Crystal; Space group; Case; Theory; Electron work function [eV]
monoclinic Y6Ge2Te3S (001); C2/m, #12; terminated by a half layer of S over Y; r2SCAN+rVV10; 3.6
cubic ZrFe2Zn20 (100); Fd-3m, #227; terminated by Zn over Fe2Zn (out of Fe2Zn2) and Zn; r2SCAN; 4.3
La6Ti3O5Se9; C2/m; (100) surface, ending in half a plane of Se over Se and La; r2SCAN; 4.9
Zr2PbC; P63/mmc; (0001) surface, ending in Pb over Zr; r2SCAN; 4.9
orthorhombic MnCo6Al5 (001); Cmmm, #65; terminated by MnAl2 over 3 Co; r2SCAN; 3.4
CoNiSi4; R-3m; (0001) surface, ending in Si over Co; r2SCAN; 5.2
orthorhombic LaCuZn2 (010); Cmcm, #63; terminated by La over 2 Zn; r2SCAN; 2.5
orthorhombic LaPdSn2 (131); Cmcm, #63; terminated by Pd over Sn; r2SCAN; 3.9